DFT results

(1 1 1) SrSc2F8 surface (space group C2/m, monoclinic); DFT-r2SCAN; specific surface energy 0.6 J/m^2
MgCd7O8 (space group P3m1); r2SCANh; magnetic moment per atom 0.0 Bohr magnetons per atom
Nb2CAs MAX phase; r2SCAN+rVV10; Drude plasma frequency for E ∥ a 4.85 eV; plasma frequency along the b axis 4.85 eV; unscreened plasma frequency along c 5.82 eV; intraband plasma frequency maximised over crystal directions 5.82 eV
Ba3Ge2N2 (space group P2_1/m, monoclinic); r2SCAN+rVV10; net transport spin polarization along the majority-spin direction 0.00 %; root-mean-square band velocity at E_F 4.40 10⁵ m/s; smallest principal plasma frequency 0.39 eV; ρλ figure of merit 56.1 10⁻¹⁶ Ω m²; ρλ figure of merit along the optimum axis 19.7 10⁻¹⁶ Ω m²; Drude plasma frequency for E ∥ a 0.47 eV
Be2(BO3)F (space group R-3c, rhombohedral); r2SCAN with the gap of HSE06, with independent particles; largest principal refractive index at 1310 nm 1.50
defect chalcopyrite zinc gallium telluride; ensemble Monte Carlo (on r2SCAN's valleys corrected by HSE06); electron drift velocity reduction from E_peak to 2E_peak 14 %; peak drift velocity v_p of electrons 0.52 10⁷ cm/s; field E at which electron v_d reaches 90% of v_max 43 kV/cm; μ_e along the field (Monte Carlo) 180 cm²/Vs; average energy per electron in an electric field of 20 kV/cm 0.063 eV; electron v_avg from x = 0 to 50 nm under an applied field of 20 kV/cm 0.28 10⁷ cm/s
Ta2Be3Zn (space group P63/mmc), (0001) surface; r2SCAN+rVV10; specific surface energy 2.9 J/m^2
Pd13B2 (space group P-1, triclinic); DFT-r2SCAN; computed band-gap energy 0.0 eV
CsTl4Sb2 (space group R-3m); r2SCAN+rVV10; average volume per atom 36 A^3/atom
La3Co2Sn7 (space group Cmmm, orthorhombic); DFT-r2SCAN; E_form -0.6 eV per atom
ordered Ba0.75Ca0.25O (space group Amm2, orthorhombic); PBE0; average volume per atom 20 A^3/atom
Zn5OS4 (space group I-4m2), temperature: 300, mass of: Zn, mass: 112.4; Boltzmann equation in r2SCAN, with Zn's mass set to 112.4; κ_l,avg (300 K, BTE, r2SCAN, mass of one element modified) 12.93 W/m-K; largest principal value of the r2SCAN BTE lattice thermal conductivity tensor at 300 K with the mass of one element artificially altered 13.84 W/m-K; lowest directional κ_L at 300 K (r2SCAN, phonon BTE, mass of one element altered) 11.12 W/m-K; κ_L,max/κ_L,min at 300 K (r²SCAN, BTE, mass of one element modified) 1.24; isotopically pure average lattice thermal conductivity at 300 K (r2SCAN, BTE, one element's mass changed) 13.62 W/m-K; mean fractional linewidth ⟨Γ/ω⟩ at T = 300 K from the phonon BTE (r2SCAN, one element assigned a different mass) 1.50 %
chalcopyrite zinc silicon diarsenide; r2SCAN+rVV10; a-axis lattice thermal conductivity at 300 K (r2SCAN, phonon BTE) 23.60 W/m-K; b-axis lattice thermal conductivity at 300 K from the Boltzmann transport equation with r2SCAN 23.60 W/m-K; phonon thermal conductivity along the c axis at 300 K from r2SCAN Boltzmann transport calculations 21.22 W/m-K; MFP below which phonons contribute 50% of κ_lat at 300 K (r²SCAN, BTE) 265.9 nm; direction-averaged phonon thermal conductivity of the isotopically pure crystal at 300 K from the Boltzmann transport equation with r2SCAN 23.75 W/m-K; r2SCAN BTE 4ph share of heat-carrying phonon scattering at T = 300 K 10.1 % [experiment: thermal conductivity = 0.14 W/(cm K) (300 K), thermal conductivity = 14 W/(m K) (298 K)]
CaV3O5 (space group Cmcm, orthorhombic), start: HSE06; G₀W₀@HSE06; bandgap from single-shot GW on top of HSE06 1.06 eV; smallest direct QP gap between same-spin bands from one-shot GW on HSE06 1.08 eV; exchange splitting of the conduction band minimum from G0W0 on top of HSE06 0.00 eV; valence band edge spin splitting (HSE06+G0W0) 0.00 eV
CaCu2 (space group Fd-3m); r2SCAN, from the optical spectrum; intraband plasma frequency 4.43 eV
Zn2ScSbO6 (space group R3), (2-1-16) surface; DFT-r2SCAN (remark: may be polar); specific surface energy 1.5 J/m^2